DFT results

Within r2SCAN ΔSCF on r2SCAN+rVV10 geometries, a Mo atom (bonded to 2 O and 2 Cl, and to O and F of the surface) of intact adsorbed MoO2Cl2 on fluorinated wurtzite ZnO(10-10) (F coverage 11.9 nm⁻²) (adsorbed at an areal density of 0.75/nm²) (remark: its lab check passed, but had no case like this; the surface is metastable, as it has a lower form; partly dissociated, with a bond stretched by over 18%; its calibration, in a metal, may not carry over; at best metastable, as a reacted form is lower; a bond of the surface opens; less sure, as electrons probably drifted into a level that the hole pulls down; functionals disagree widely; less sure for a transition metal in a compound) is found to have a binding energy E_b of the molybdenum 3d5/2 level with respect to the vacuum level of the surface without adsorbates (calibrated to one measured line) of 239.16 eV. A surface Mo atom (bonded to 10 Mo, and to N and Si of the adsorbate; 0.2 Å above the adsorbate-free surface's top heavy atom; one of 2 alike) beside reacted SiH2(NHtBu)2 (split into C8H21N2Si (on Mo) and H (on Mo)) on pristine molybdenum (110) substrate (adsorbed at an areal density of 0.65/nm²) was studied in r2SCAN ΔSCF on r2SCAN+rVV10 geometries (remark: its lab check passed, but had no case like this; other products may be lower), where its Mo 3d5/2 core-level binding energy relative to E_F (calibrated against one experimental peak) equals 227.85 eV, its XPS chemical shift of Mo 3d5/2 from the substrate component equals -0.05 eV, its initial-state part of BE(Mo 3d5/2) − BE(substrate Mo 3d5/2) equals 0.12 eV and its final-state contribution to the Mo 3d5/2 core-level shift relative to the substrate peak equals -0.17 eV.